DFT results

Os monomer on Zn(0001) | r²SCAN+rVV10 (remark: the adatom is partly embedded, or the surface buckles under it) | shortest distance to an Zn atom at the most stable adsorption site: 2.27 Å | height h at the preferred adsorption site, above the top atom of the clean surface: 1.33 Å | Bader charge in the ground-state adsorption site: -0.74 e | abs(ms) of the adatom from Hirshfeld partitioning, lowest-energy adsorption site: 0.00 μB